## Pb3HgTi4O12 (I4mm, no. 107)
r2SCAN, at 0 K, by one route results
P_s: 107.4 μC/cm²

## MgGe2B12 (Imma, no. 74)
r2SCAN+rVV10 with the gap of HSE06, with independent particles results
film k at 633 nm: 0.01
real part of the film's complex refractive index at 633 nm: 3.24

## Hf7Ni3 (P63mc)
r2SCAN, for the best-conducting or the mean polarisation results
remark: above a zero of ε1 at 1.19 eV that is too damped to count
lowest plasmon energy (best-conducting or mean polarization): 16.41 eV

## ThSn4 (P4/mmm, no. 123), (112) slab
r2SCAN meta-GGA results
workfunction: 4.01 eV